Simulation summary

Within r²SCAN+rVV10 on rev-vdW-DF2 geometries, an ordered monolayer of the carboxylic acid C12H25NO2 (R-COOH → RCOO* + ½ H2, R = 11-aminoundecyl) on bare (111)-oriented iridium surface (remark: this kind of calculation missed its lab check) is found to have a packing density with the lowest energy per molecule among 3.93, 4.49 and 5.24 of 4.49 molecules/nm².